Q: What does PBE+D3(BJ) give for BiSb3Te6 (R3m, No. 160) ([1-100] axis strained uniaxially by +0.5%)?
A: The strain energy is 0.123 meV/atom and the uniaxial stress σ (positive in tension) is 0.259 GPa.

Task: estimate the PET-OMat-S (machine-learned potential) result for WMoN2 (P3m1) (-3% biaxial strain in the (0001) plane, other dimensions held).
Answer: strain energy 53.85 meV/atom and average in-plane normal stress (+ tensile, − compressive) -30.21 GPa

Q: What does GGA-PBEsol give for Ir2Pd (I4/mmm, No. 139) (-1.6% (001) biaxial strain) (remark: doubtful)?
A: The strain energy is 11.57 meV/atom.

Task: estimate the GGA-PBEsol result for BaCaTi2O6 (P4/mmm) (+1% biaxial strain in the (001) plane).
Answer: strain energy 2.769 meV/atom and average in-plane normal stress (+ tensile, − compressive) 3.650 GPa

Task: estimate the SevenNet-l3i5 (machine-learned potential) result for Nb4TiN5 (I4/mmm, No. 139) (+0.5% (100) biaxial strain).
Answer: strain energy 0.503 meV/atom and average in-plane normal stress (+ tensile, − compressive) 1.513 GPa

Task: estimate the GGA-PBEsol result for CdZn2S3 (Imm2, No. 44) (-0.5% (100) biaxial strain).
Answer: strain energy 0.404 meV/atom and average in-plane normal stress (+ tensile, − compressive) -0.635 GPa

Task: estimate the MACE-MPA-0 (machine-learned potential) result for SmMn2Si2 (I4/mmm, No. 139) (-2% (001) biaxial strain).
Answer: strain energy 7.679 meV/atom and average in-plane normal stress (+ tensile, − compressive) -3.896 GPa

Q: What does PET-OMat-S (machine-learned potential) give for ordered Ba0.5Sr0.5TiO3 (P4/mmm, No. 123) (+0.75% (100) biaxial strain)?
A: The strain energy is 1.384 meV/atom and the average in-plane normal stress (+ tensile, − compressive) is 2.296 GPa.